Simulation summary

SiMe3Cl adsorbed on Ge(100)-(2×1), with one Cl on each dimer atom, coverage 0.78 per nm², intact | r2SCAN+rVV10 | net Bader charge on the adsorbate 0.01 e | vacuum level shift on adsorption -0.11 eV
H adatom on Al/Ni-terminated NiAl(110) at an initial O coverage of 10.7 nm⁻², in-plane cell area 0.94 nm² | rev-vdW-DF2 (remark: the surface itself rearranges) | net Bader charge on the adsorbate -0.43 e | work function change on adsorption 0.08 eV | highest harmonic wavenumber of the adsorbate 1338 cm-1
chain-C6 adsorbed on Ru(0001), chain-C6: a chain of bare carbon atoms | rev-vdW-DF2 | net Bader charge on the adsorbate -1.47 e | work function change on adsorption (one adsorbate per 1.02 nm²) -0.19 eV | highest harmonic wavenumber of the adsorbate 1849 cm-1
CH$_{3}$CCHCCH on the mixed cobalt/silicon-terminated CoSi (100) surface | rev-vdW-DF2 | net Bader charge on the adsorbate -2.04 e | work function change on adsorption (one adsorbate per 1.17 nm²) -0.44 eV | highest harmonic wavenumber of the adsorbate 3000 cm-1
Ti(CH3)2Cp adsorbed on Si-terminated C54-TiSi2(111) | rev-vdW-DF2 (remark: some starts fell apart, so it may be short-lived) | net Bader charge on the adsorbate -0.05 e | work function change on adsorption (one adsorbate per 1.36 nm²) -0.61 eV | highest harmonic wavenumber of the adsorbate 3162 cm-1
Si2Cl6 adsorbed on amorphous InGaZnO4 with 6.9 OH per nm², coverage 0.86 per nm², intact | r2SCAN+rVV10 (remark: one small patch, and a learned potential made the glass; the surface is metastable, as it has a lower form; at best metastable, as a reacted form is lower in r2SCAN+rVV10; a bond of the surface opens) | net Bader charge on the adsorbate 0.14 e | vacuum level shift on adsorption 0.67 eV
Si(CH3)2(OCH(CH2N(CH3)2)(CH3)) adsorbed on Cu(111) | rev-vdW-DF2 | net Bader charge on the adsorbate 0.05 e | work function change on adsorption (one adsorbate per 1.41 nm²) -1.16 eV | highest harmonic wavenumber of the adsorbate 3054 cm-1
AlCl₃ on NH₂/NH-covered amorphous Si₃N₄ (4.3 and 4.3 per nm², respectively), not dissociated, surface concentration 0.86E14 cm-2 | r2SCAN+rVV10 (remark: one small patch, and a learned potential made the glass; the surface is metastable, as it has a lower form) | net Bader charge on the adsorbate -0.03 e | vacuum level shift on adsorption 1.58 eV
H(ads) on MoSi$_{2}$(112) (tetragonal, Si termination, Si precoverage 12.1 nm⁻²), in-plane cell area 1.24 nm² | rev-vdW-DF2 (remark: the surface itself rearranges; the layer rearranges into a lower form than its reference) | net Bader charge on the adsorbate -0.63 e | work function change on adsorption -0.22 eV | highest harmonic wavenumber of the adsorbate 2037 cm-1
Si$_{2}$H$_{6}$ on Ir(111) with 13.6 preadsorbed F atoms per nm², in-plane cell area 1.03 nm² | rev-vdW-DF2 (remark: an adsorbed state may be short-lived; it may split as it lands) | net Bader charge on the adsorbate 0.74 e | work function change on adsorption -1.70 eV | highest harmonic wavenumber of the adsorbate 2239 cm-1
PtCl₂(CO) adsorbed at the (011) face of PtSi with Si termination (axis convention b < a < c) | rev-vdW-DF2 | net Bader charge on the adsorbate -0.93 e | work function change on adsorption (one adsorbate per 1.58 nm²) 0.59 eV | highest harmonic wavenumber of the adsorbate 2070 cm-1
RuO$_{4}$(ads) on bare monoclinic-phase WO$_{3}$(001), associative (non-dissociative) adsorption at 0.92 nm⁻² | r2SCAN+rVV10 | net Bader charge on the adsorbate 0.01 e | vacuum level shift on adsorption -0.42 eV
Rh(cyclo[C(CH2)CHCHCHCH])(chd) adsorbed on Rh(111), chd: 1,3-cyclohexadiene | rev-vdW-DF2 | net Bader charge on the adsorbate -0.09 e | work function change on adsorption (one adsorbate per 1.57 nm²) -1.20 eV | highest harmonic wavenumber of the adsorbate 3086 cm-1
Ru(cyclo[CCHCHCHCHCH]) adsorbed on Ru/Si-terminated CsCl-type RuSi(110) | rev-vdW-DF2 | net Bader charge on the adsorbate -0.35 e | work function change on adsorption (one adsorbate per 0.97 nm²) -1.03 eV | highest harmonic wavenumber of the adsorbate 3107 cm-1
tmm adsorbed on Al-terminated θ-CuAl2(001), tmm: trimethylenemethane | rev-vdW-DF2 | net Bader charge on the adsorbate -1.51 e | work function change on adsorption (one adsorbate per 1.46 nm²) -0.24 eV | highest harmonic wavenumber of the adsorbate 3052 cm-1
CH3 adsorbed on Al-terminated RuAl(100) precovered with 5.6 CH3 per nm², in-plane cell area 1.07 nm² | rev-vdW-DF2 (remark: the layer rearranges into a higher form than its reference, and a lower one may exist) | net Bader charge on the adsorbate -0.74 e | work function change on adsorption 0.15 eV | highest harmonic wavenumber of the adsorbate 2985 cm-1
Mo(NMe2)4 adsorbed on bare Mo(110), coverage 0.89 per nm², intact | r2SCAN+rVV10 (remark: partly dissociated, with a bond stretched by over 18%) | net Bader charge on the adsorbate -1.08 e | work function change on adsorption -1.79 eV
SiH4 adsorbed on bare NiSi(010), in the setting Pnma, whose b is the shortest axis, coverage 0.89 per nm², intact | r2SCAN+rVV10 (remark: the thin slab distorts; the surface is metastable, as it has a lower form; at best metastable, as a reacted form is lower in r2SCAN+rVV10) | net Bader charge on the adsorbate -0.04 e | work function change on adsorption -0.14 eV
adsorbed CH$_{3}$C(C)(CH$_{3}$)NH$_{2}$ on Ni(111) | rev-vdW-DF2 | net Bader charge on the adsorbate -0.27 e | work function change on adsorption (one adsorbate per 0.85 nm²) -1.35 eV | highest harmonic wavenumber of the adsorbate 3418 cm-1
BrF3 adsorbed on α-cristobalite SiO2(101) with 4.9 single silanols per nm², coverage 0.61 per nm², intact | r2SCAN+rVV10 | net Bader charge on the adsorbate -0.09 e | vacuum level shift on adsorption 0.12 eV
CH$_{3}$NH_ad on N-term. ε-TaN(10-11) | rev-vdW-DF2 | net Bader charge on the adsorbate -0.54 e | work function change on adsorption (one adsorbate per 1.12 nm²) -0.30 eV | highest harmonic wavenumber of the adsorbate 3325 cm-1
RuCp2 adsorbed on a free monolayer of WSe2, coverage 0.66 per nm², intact | r2SCAN+rVV10 | net Bader charge on the adsorbate -0.02 e | vacuum level shift on adsorption -0.10 eV
SiH$_{2}$Cl$_{2}$ on the OH/H-terminated Si$_{0.5}$Ge$_{0.5}$(100) surface (OH on each dimer's Si, H on its Ge, on alternate sides of the row), associative (non-dissociative) adsorption at 0.82 nm⁻² | r2SCAN+rVV10 (remark: one random arrangement of the alloy) | net Bader charge on the adsorbate -0.01 e | vacuum level shift on adsorption 0.31 eV
Hf(OMe)4 adsorbed on TiN(111), with a full layer of O in the places of the next N, and H on one O in three, associative (non-dissociative) adsorption at 1.08 nm⁻² | r2SCAN+rVV10 (remark: an idealized termination) | net Bader charge on the adsorbate 0.10 e | work function change on adsorption -0.60 eV
Si$_{2}$Cl$_{6}$ adsorbed at the bare (110) facet of InP, associative (non-dissociative) adsorption at 0.68 nm⁻² | r2SCAN+rVV10 (remark: at best metastable, as a reacted form is lower in r2SCAN+rVV10) | net Bader charge on the adsorbate -0.21 e | vacuum level shift on adsorption 0.26 eV
SiHCl/RhSi(011) (MnP-type, Si-terminated, axes b < a < c) | rev-vdW-DF2 | net Bader charge on the adsorbate 0.42 e | work function change on adsorption (one adsorbate per 1.58 nm²) 0.08 eV | highest harmonic wavenumber of the adsorbate 2100 cm-1
Br$_{2}$ on fluorinated monoclinic HfO$_{2}$(-111) with 18.3 F/nm², associative (non-dissociative) adsorption at 0.76 nm⁻² | r2SCAN+rVV10 (remark: the surface is metastable, as it has a lower form) | net Bader charge on the adsorbate 0.05 e | vacuum level shift on adsorption -0.20 eV
Al$_{2}$Cl$_{6}$ adsorbed on the hydroxylated α-Al$_{2}$O$_{3}$ (0001) surface (15.3 bridging OH nm⁻²), associative (non-dissociative) adsorption at 0.73 nm⁻² | r2SCAN+rVV10 (remark: partly dissociated, with a bond stretched by over 18%) | net Bader charge on the adsorbate 0.07 e | vacuum level shift on adsorption 2.71 eV
Hf(OMe)4 adsorbed on Si(100)-(2×1), with one OH and one H on each dimer, and every OH on the same side of the row, associative (non-dissociative) adsorption at 0.85 nm⁻² | r2SCAN+rVV10 | net Bader charge on the adsorbate 0.00 e | vacuum level shift on adsorption -0.39 eV
atomic H adsorbed on diamond(100)-(2×1), with one H on each dimer atom, coverage 0.99 per nm² | r2SCAN+rVV10 | net Bader charge on the adsorbate -0.02 e | vacuum level shift on adsorption 0.09 eV | magnitude of the adsorbate's Hirshfeld spin moment 0.83 μB